crystal  symmetry  method  cell volume per atom [Å³/atom]
Co$_{3}$Pd$_{2}$  P4/mmm  optB88-vdW  13
ordered TiTa$_{0.5}$Nb$_{2.5}$  P4$_{2}$/mmc  PET-MAD-S 1.6 (machine-learned potential)  18